DFT results

Formula	Space group	Functional	net magnetization [μB/atom]
cobalt scandium oxide CoSc2O4	Fd-3m	r²SCAN+U	0.00